DFT results

amorphous SiO2 with 4.1 OH per nm², reaction MoF6 → MoF5* + F* at a full inhibitor layer of ethanol (bound by EtOH + OH* → C2H5O* + H2O; 3.4 per nm²), 1.45 nm² cell
functional: rev-vdW-DF2//r2SCAN+rVV10
remark: not checked against measurements; one patch of a glass that a learned potential made; the slab has a lower form
transition-state energy (relative to the separated reactants): 0.56 eV
activation barrier (from the adsorbed state): 0.86 eV
reaction energy (from the separated reactants to the adsorbed products): 0.07 eV